tetragonal titanium aluminide (space group P4/mmm), B hopping between interstitial positions, ∥ [001] (fastest axis), P_B2H6 = P_H2 = 1 bar, dilute behavior assumed, formation of compound phases excluded / RPBE + harmonic transition-state theory on rescaled r²SCAN geometries and vibrations (remark: not checked against measurements; run without spin, though r2SCAN would give the crystal moments; beyond the dilute limit, so only a formal value) / log₁₀ of the permeability Φ (atoms m⁻¹ s⁻¹) at 100 °C: 0.2 / log₁₀ of the permeability Φ (atoms m⁻¹ s⁻¹) at 400 °C: 12.7 / log₁₀ of the permeability Φ (atoms m⁻¹ s⁻¹) at 800 °C: 18.7
gas-phase dissociative electron attachment e⁻ + BH2(OSiMe3) → BH(OSiMe3) + H⁻ / ωB97M-V//ωB97X-D3(BJ) (remark: not checked against measurements) / thermochemical threshold E_th(0 K): 3.62 eV
amorphous InGaZnO4 of low density (4.75 g/cm³), O atom (bonded to 2 In, 1 Ga and 1 Zn; 2.71 Å from the defect) at an O vacancy holding one H (charge -1; as H on metal; the missing O was bonded to 2 In, 1 Ga and 1 Zn; nearest metals Ga at 1.7 Å, Zn at 2.6 Å, In at 2.6 Å, In at 3.0 Å and Zn at 3.4 Å) / DFT (r2SCAN) (remark: not checked against measurements; a learned potential made the glass; it may ionize in a larger cell; metals trap two of the electrons, and in HSE06 such forms are almost never as stable as charge +1; includes a lasting rearrangement of the glass; without the cell's charged background, about 0.2 eV higher per unit of positive charge; with the core hole its sign may differ) / initial-state oxygen 1s core-electron binding energy minus its mean value in the film without defects: 0.34 eV / O 1s binding energy shift in the initial-state approximation, relative to the same atom without the defect: -0.30 eV
non-crystalline In-Zn oxide of metal composition In:Zn = 1:2, O atom (bonded to 4 Zn at 1.96 to 2.24 Å), sample 2, generated by quenching, no defect introduced / LAK on r²SCAN geometries (remark: such values missed their lab check; a learned potential made the glass) / nuclear quadrupole coupling constant C_Q of ¹⁷O: -2.78 MHz
initially bare Ag(111), after adsorbing 4.6 I per nm², reaction I(g) → I(surface), 0.86 nm² cell / RPBE//r²SCAN+rVV10 (remark: r2SCAN+rVV10 missed its lab check) / ΔE_r averaged over coverage from 0 to this value: -1.98 eV
w-AlN with Be at 18.8% of the metal sites and charge-balancing vacancies at 6.25% of the N sites, 0 GPa, Al39Be9N45 quasirandom supercell, single configuration / DFT (LDA) (remark: the same calculation in r2SCAN+rVV10 missed its lab check) / basal-plane high-frequency permittivity ε_∞,11, 3 ∥ c: 4.45 / high-frequency relative permittivity ε_∞ along c: 4.68
SiGe (F-43m) with In on 6.25% of the Ge sites (1.5×10²¹ cm⁻³), ordered alloy, periodic array of neutral dopants, at the undoped r2SCAN lattice, no spin-orbit coupling / HSE06 on r²SCAN geometries (remark: not checked against measurements) / hole–dopant coupling strength (RMS matrix element × cell volume, Δk = 0.80 Å⁻¹, 0.36 eV from the VBM): 140 eV Å³
the gas-phase dissociative ionization e⁻ + SbO → Sb⁺ + O + 2 e⁻ / r²SCAN-D4//ωB97X-D3(BJ) (remark: not checked against measurements; an atom's spin-orbit lowering may be too small) / thermochemical threshold E_th(0 K): 13.12 eV